{"compound": "ordered Ge0.25Si0.75C", "space_group": "Cm", "method": "PBE", "minimum interatomic distance [Å]": 1.519}
{"compound": "HfO2", "space_group": "C2/m", "method": "r²SCAN", "minimum interatomic distance [Å]": 1.908}
{"compound": "In3AlGa2P3As3", "space_group": "Cm", "method": "PBEsol", "minimum interatomic distance [Å]": 2.438}
{"compound": "GaAl3PSb3", "space_group": "Cm", "method": "PBEsol", "minimum interatomic distance [Å]": 2.381}
{"compound": "IrCo", "space_group": "C2/m", "method": "PBEsol", "minimum interatomic distance [Å]": 2.520}
{"compound": "ordered Si2.5Ge1.5C", "space_group": "Cm", "method": "PBEsol", "minimum interatomic distance [Å]": 1.919}
{"compound": "TiWGa6", "space_group": "C2/m", "method": "PBE", "minimum interatomic distance [Å]": 2.676}
{"compound": "TiO2(B)", "method": "PBEsol", "minimum interatomic distance [Å]": 1.766}
{"compound": "Ti7C2N5", "space_group": "C2/m", "method": "PBEsol", "minimum interatomic distance [Å]": 2.086}
{"compound": "ordered Sc0.5In0.5N", "space_group": "C2/m", "method": "PBE", "minimum interatomic distance [Å]": 2.252}
{"compound": "Ga3Al2As5", "space_group": "Cm", "method": "PBEsol", "minimum interatomic distance [Å]": 2.459}
{"compound": "Cu4OS", "space_group": "P-43m", "system": "(110) slab, slab thickness = 9.6 Å", "method": "PBEsol", "remark": "doubtful", "minimum interatomic distance [Å]": 1.869}
{"compound": "Ta3Nb2", "space_group": "C2/m", "method": "LDA", "minimum interatomic distance [Å]": 2.776}
{"compound": "RuCo5", "space_group": "C2/m", "method": "PBEsol", "minimum interatomic distance [Å]": 2.415}
{"compound": "TaReSi4", "space_group": "C2/m", "method": "PBE", "minimum interatomic distance [Å]": 2.634}
{"compound": "ordered Sn0.25Ge0.75Se0.5Te0.5", "space_group": "Cm", "method": "PBEsol", "minimum interatomic distance [Å]": 2.611}
{"compound": "ordered Sn0.5Si0.5O2", "space_group": "P21", "method": "PBE", "minimum interatomic distance [Å]": 1.619}
{"compound": "PdNiGeSi", "space_group": "P21", "method": "r²SCAN", "minimum interatomic distance [Å]": 2.278}
{"compound": "SiO2", "space_group": "Cc", "method": "PBE", "minimum interatomic distance [Å]": 1.616}
{"compound": "HfSnO4", "space_group": "P2/c", "method": "PBE", "minimum interatomic distance [Å]": 2.068}
{"compound": "CoNiSi4", "space_group": "C2/m", "method": "PBEsol", "minimum interatomic distance [Å]": 2.278}
{"compound": "BaThTe4", "space_group": "C2/m", "method": "r²SCAN", "minimum interatomic distance [Å]": 2.780}
{"compound": "Cd2Sn3O8", "space_group": "C2/m", "method": "r²SCAN", "minimum interatomic distance [Å]": 2.040}
{"compound": "ordered Hf0.5Ti0.5Si0.5Ge0.5", "space_group": "Pm", "method": "PBEsol", "minimum interatomic distance [Å]": 2.456}
{"compound": "scotlandite (PbSO3)", "method": "r²SCAN", "minimum interatomic distance [Å]": 1.530}
{"compound": "WP2", "space_group": "C2/m", "method": "PBEsol", "minimum interatomic distance [Å]": 2.191}
{"compound": "RbSO2F", "space_group": "P21/m", "method": "PBEsol", "minimum interatomic distance [Å]": 1.477}
{"compound": "Al4PAs3", "space_group": "Cm", "method": "r²SCAN", "minimum interatomic distance [Å]": 2.388}
{"compound": "ZrTiO4", "space_group": "C2/m", "method": "r²SCAN", "minimum interatomic distance [Å]": 1.754}
{"compound": "ordered SnS0.5Te0.5", "space_group": "Cm", "method": "PBEsol", "minimum interatomic distance [Å]": 2.883}
{"compound": "Ti5C2N3", "space_group": "C2/m", "method": "PBEsol", "minimum interatomic distance [Å]": 2.098}
{"compound": "Pb3Cd2Se5", "space_group": "C2/m", "method": "r²SCAN", "minimum interatomic distance [Å]": 2.767}